First-principles data

orthorhombic Al₆Hf₅NbPd₄ (Amm2, no. 38) by DFT-PBEsol (remark: doubtful: the cell and its end members may not have kept one structure) -> mixing energy relative to Hf₃Pd₂Al₃ and Nb₃Pd₂Al₃ in the P6̄2m structure 4.958 meV per atom